Computed values

ZrGa2-type Al₂Ti, shear strain of +6.75% between the [100] and [001] directions
functional: r2SCAN meta-GGA
DOS within ~0.2 eV of EF: 0.401 states/eV per atom
E_strained − E_unstrained: 23.62 meV/atom
τ: 7.207 GPa

Ge₃SiTiV (C2)
functional: r2SCAN meta-GGA
electrical resistivity at 300 K: 19.9 micro-ohm cm

Cu₃InSe₂Sn (R3̄m)
functional: HSE06 hybrid DFT
calculated band-gap energy: 0.00 eV

Pd₂Ta (Immm)
functional: SevenNet-l3i5 (machine-learned potential)
lowest q = 0 optical phonon frequency ν_opt (minus sign if imaginary): 97.19 1/cm

NbCoSi (F-43m), +3% uniaxial strain along [111]
functional: r2SCAN meta-GGA
calculated lowest direct bandgap: 1.316 eV

Hf3N4 (R-3m)
functional: HISS
calculated lowest direct bandgap: 3.106 eV
observed: Hf3N4 (cubic Th3P4 type, I-43d): band gap 1.8 eV (nearly direct; spectroscopy combined with theory, soft X-ray spectroscopy)

AlTi₂ (Cmcm), fixed V₂Al cell
functional: HSE06 hybrid DFT
calculated band-gap energy: 0.00 eV

GaRu₂V (P4/mmm)
functional: DFT-LDA
formation energy per atom: -0.37 eV/atom